Calculated properties

1. pristine tetragonal W<sub>2</sub>N (001), isostructural with β-Mo<sub>2</sub>N, ordered monolayer of the carboxylic acid C9H18O2 (R-COOH → RCOO* + ½ H2, R = octyl), 3.64 molecules per nm², 2 per cell: r2SCAN+rVV10 on rev-vdW-DF2 geometries (remark: not checked against measurements) work function Φ of the uncoated substrate 3.92 eV
2. bare WC(0001), ending in W, ordered monolayer of the amine C12H27N (R-NH2 → RNH2*, R = dodecyl), 4.55 molecules per nm², 1 per cell: optB88-vdW on rev-vdW-DF2 geometries (remark: not checked against measurements; noisy by about 0.05 eV) work function Φ of the uncoated substrate 5.07 eV
3. pristine Pd(111), ordered monolayer of the thiol C12H26S (R-SH → RS* + ½ H2, R = dodecyl), 4.36 molecules per nm², 2 per cell: optB88-vdW on rev-vdW-DF2 geometries (remark: not checked against measurements; r2SCAN+rVV10's magnetism here may be an artefact; noisy by about 0.05 eV) work function Φ of the uncoated substrate 5.58 eV
4. pristine Ir(111), ordered monolayer of the carboxylic acid C13H10O2 (R-COOH → RCOO* + ½ H2, R = biphenyl-4-yl), 3.93 molecules per nm², 2 per cell: BEEF-vdW on rev-vdW-DF2 geometries (remark: not checked against measurements) work function Φ of the uncoated substrate 5.73 eV